Computed values

| Crystal | Theory | Remark | Result |
|---|---|---|---|
| NiAl (110)–HfO2 (101) (tetragonal zirconia type) interface | r2SCAN+rVV10 | this method failed a lab check: a work of adhesion's change between two substrates | work of interfacial separation per unit area 1.01 J m⁻²; effective work of adhesion min(W_sep, 2γ_metal) 1.01 J m⁻²; angle of contact 120 degrees |
| Fm-3m CsF(100) on Fm-3m MgO(100) | r2SCAN+rVV10 | - | interface separation energy 0.462 J m⁻²; shortest interfacial contact distance 2.23 Å; interfacial dipole -2.51 eV |
| F-43m YPtSb(110) on Fm-3m KH(100) | r2SCAN+rVV10 | - | interface separation energy 0.906 J m⁻²; shortest interfacial contact distance 1.67 Å; interfacial dipole 3.13 eV |
| hexagonal Ru (0001) deposited on hexagonal NbSe2 (0001) | r2SCAN+rVV10 | - | interface separation energy 1.97 J m⁻²; shortest interfacial contact distance 2.44 Å; ΔΦ (Ru relative to NbSe2) -0.552 eV |
| cubic BaF2 (110) deposited on TiO2 (110) [P42/mnm] | r2SCAN+rVV10 | - | interface separation energy 0.550 J m⁻²; shortest interfacial contact distance 1.87 Å; interfacial dipole -1.58 eV |
| R-3m SnSb2Te4(0001) on R-3 MgTiO3(0001) | r2SCAN+rVV10 | - | interface separation energy 0.370 J m⁻²; shortest interfacial contact distance 3.09 Å; interfacial dipole -0.218 eV |
| Fm-3m Cu(111) on I-4 BAsO4(100) | r2SCAN+rVV10 | this method failed a lab check: work of separation | interface separation energy 0.683 J m⁻² |
| Ca(111) on C-ended WC(0001) (tungsten carbide structure) | r2SCAN+rVV10 | - | work of interfacial separation per unit area 3.92 J m⁻²; effective work of adhesion min(W_sep, 2γ_metal) 1.12 J m⁻²; angle of contact 0 degrees; interfacial separation 1.63 Å |
| tetragonal SrHCl (001) deposited on palmierite-type Sr3V2O8 (0001) | r2SCAN+rVV10 | - | interface separation energy 0.291 J m⁻²; shortest interfacial contact distance 3.00 Å; interfacial dipole 0.495 eV |
| Pnma BeAl2O4(101) on Fd-3m Si(100) | r2SCAN+rVV10 | - | interface separation energy 1.56 J m⁻²; shortest interfacial contact distance 1.69 Å; interfacial dipole -1.48 eV |
| rock-salt PaN (100) deposited on body-centered tetragonal In (101) | r2SCAN+rVV10 | - | interface separation energy 1.60 J m⁻²; shortest interfacial contact distance 2.86 Å; ΔΦ (PaN relative to In) -1.05 eV |
| fcc Ag (100) deposited on trigonal Pr2O2Se (01-11) | r2SCAN+rVV10 | this method failed a lab check: work of separation | interface separation energy 0.856 J m⁻² |